First-principles data

Q: What does TASK on r2SCAN geometries give for Ti-substituted InGaZnO4 (R3m, 11.1% of the Zn sublattice, 1.4×10²¹ cm⁻³) (crystal with Ga and Zn in separate layers, periodic array of neutral dopants, at the undoped r2SCAN lattice, no spin-orbit coupling) (remark: not checked against measurements)?
A: The shift of the valence band edge on doping (aligned at the host's cores) is -0.176 eV, the spectral weight kept by the valence band edge is 74 %, the share of the valence band edge on Ti is 0.6 %, the spin splitting of the valence band edge (minority minus majority) is 0.004 eV, the shift of the conduction band edge on doping (aligned at the host's cores) is -0.033 eV and the spectral weight kept by the conduction band edge is 98 %.

Task: estimate the TASK on r2SCAN geometries result for P63mc ZnO containing 2.6×10²¹ cm⁻³ of Mg_Zn substitutional defects (6.25% of Zn sites) (periodic array of neutral dopants, at the undoped r2SCAN lattice, no spin-orbit coupling) (remark: not checked against measurements).
Answer: shift of the valence band edge on doping (aligned at the host's cores) -0.054 eV, spectral weight kept by the valence band edge 93 %, share of the valence band edge on Mg 0.1 %, shift of the conduction band edge on doping (aligned at the host's cores) 0.109 eV, spectral weight kept by the conduction band edge 99 % and share of the conduction band edge on Mg 0.9 %

Task: estimate the DFT-r2SCAN result for 7.6×10²⁰ cm⁻³ P-doped SiC (polytype 3C, F-43m, Si-site dopant fraction 1.56%) (periodic array of neutral dopants, at the undoped r2SCAN lattice, no spin-orbit coupling) (remark: not checked against measurements).
Answer: shift of the valence band edge on doping (aligned at the host's cores) -0.022 eV, spectral weight kept by the valence band edge 98 %, share of the valence band edge on P 0.3 %, shift of the conduction band edge on doping (aligned at the host's cores) -0.037 eV, spectral weight kept by the conduction band edge 99 % and share of the conduction band edge on P 2.5 %

Q: What does TASK on r2SCAN geometries give for Te-doped Ge (Fd-3m, 6.8×10²⁰ cm⁻³, 1.56 at.% substitutional Te) (periodic array of neutral dopants, at the undoped r2SCAN lattice, no spin-orbit coupling, conduction band edge taken at L) (remark: not checked against measurements)?
A: The shift of the valence band edge on doping (aligned at the host's cores) is -0.109 eV, the spectral weight kept by the valence band edge is 98 %, the share of the valence band edge on Te is 2.4 %, the shift of the conduction band edge on doping (aligned at the host's cores) is -0.134 eV, the spectral weight kept by the conduction band edge is 93 % and the share of the conduction band edge on Te is 2.7 %.

Task: estimate the TASK on r2SCAN+rVV10 geometries result for arsenic-doped 2H-WS2 (P63/mmc) at a doping level of 3.7×10²⁰ atoms/cm³ (1% S-site substitution) (bulk layered crystal, periodic array of neutral dopants, at the undoped r2SCAN+rVV10 lattice, no spin-orbit coupling) (remark: not checked against measurements).
Answer: shift of the valence band edge on doping (aligned at the host's cores) 0.047 eV, spectral weight kept by the valence band edge 98 %, share of the valence band edge on As 1.1 %, shift of the conduction band edge on doping (aligned at the host's cores) 0.010 eV, spectral weight kept by the conduction band edge 98 % and share of the conduction band edge on As 0.1 %

Q: What does DFT-r2SCAN give for the F-43m InAs host with sulfur incorporated at 3.12% of the arsenic lattice positions (5.6×10²⁰ cm⁻³) (periodic array of neutral dopants, at the undoped r2SCAN+rVV10 lattice, no spin-orbit coupling) (remark: not checked against measurements)?
A: The shift of the valence band edge on doping (aligned at the host's cores) is -0.070 eV, the spectral weight kept by the valence band edge is 97 %, the share of the valence band edge on S is 1.1 %, the shift of the conduction band edge on doping (aligned at the host's cores) is -0.099 eV, the spectral weight kept by the conduction band edge is 98 % and the share of the conduction band edge on S is 1.4 %.

Task: estimate the TASK on r2SCAN geometries result for cubic In2O3 (space group Ia-3) in which Si replaces 3.12% of the In atoms (9.5×10²⁰ cm⁻³) (periodic array of neutral dopants, site beside 6 O, at the undoped r2SCAN lattice, site symmetry -3, no spin-orbit coupling) (remark: not checked against measurements; another form is close in energy, and other methods may prefer it).
Answer: shift of the valence band edge on doping (aligned at the host's cores) 0.013 eV, spectral weight kept by the valence band edge 88 %, share of the valence band edge on Si 0.0 %, shift of the conduction band edge on doping (aligned at the host's cores) -0.114 eV, spectral weight kept by the conduction band edge 98 % and share of the conduction band edge on Si 1.0 %

Q: What does DFT-r2SCAN give for P63mc ZnO containing 1.2×10²¹ cm⁻³ of Ti_Zn substitutional defects (2.78% of Zn sites) (periodic array of neutral dopants, at the undoped r2SCAN lattice, no spin-orbit coupling) (remark: not checked against measurements)?
A: The shift of the valence band edge on doping (aligned at the host's cores) is -0.009 eV, the spectral weight kept by the valence band edge is 81 %, the share of the valence band edge on Ti is 0.1 %, the shift of the conduction band edge on doping (aligned at the host's cores) is -0.029 eV, the spectral weight kept by the conduction band edge is 98 % and the share of the conduction band edge on Ti is 0.8 %.

Q: What does HSE06 on r2SCAN geometries give for Mg-doped GaN (P63mc, 2.08% of Ga sites substituted, 9.2×10²⁰ cm⁻³) (periodic array of neutral dopants, at the undoped r2SCAN lattice, no spin-orbit coupling) (remark: not checked against measurements)?
A: The shift of the valence band edge on doping (aligned at the host's cores) is 0.098 eV, the spectral weight kept by the valence band edge is 97 %, the share of the valence band edge on Mg is 0.3 %, the shift of the conduction band edge on doping (aligned at the host's cores) is 0.076 eV, the spectral weight kept by the conduction band edge is 99 % and the share of the conduction band edge on Mg is 0.2 %.

Q: What does DFT-r2SCAN give for the F-43m InP host with germanium incorporated at 1.56% of the indium lattice positions (3.1×10²⁰ cm⁻³) (periodic array of neutral dopants, at the undoped r2SCAN+rVV10 lattice, no spin-orbit coupling) (remark: not checked against measurements; its carriers are neither clearly free nor bound)?
A: The shift of the valence band edge on doping (aligned at the host's cores) is -0.017 eV, the spectral weight kept by the valence band edge is 99 % and the share of the valence band edge on Ge is 0.1 %.

Task: estimate the DFT-r2SCAN result for β-Ga2O3 (C2/m) with Lu on 8.33% of the Ga sites (3.2×10²¹ cm⁻³) (periodic array of neutral dopants, site beside 6 O, at the undoped r2SCAN lattice, no spin-orbit coupling) (remark: not checked against measurements).
Answer: shift of the valence band edge on doping (aligned at the host's cores) -0.054 eV, spectral weight kept by the valence band edge 94 %, share of the valence band edge on Lu 0.4 %, shift of the conduction band edge on doping (aligned at the host's cores) 0.250 eV, spectral weight kept by the conduction band edge 93 % and share of the conduction band edge on Lu 2.4 %

Task: estimate the DFT-r2SCAN result for the F-43m SiGe host with bismuth incorporated at 0.926% of the silicon lattice positions (2.2×10²⁰ cm⁻³) (ordered alloy, periodic array of neutral dopants, at the undoped r2SCAN lattice, no spin-orbit coupling) (remark: not checked against measurements).
Answer: shift of the valence band edge on doping (aligned at the host's cores) -0.010 eV, spectral weight kept by the valence band edge 99 %, share of the valence band edge on Bi 0.7 %, shift of the conduction band edge on doping (aligned at the host's cores) -0.027 eV, spectral weight kept by the conduction band edge 97 % and share of the conduction band edge on Bi 2.1 %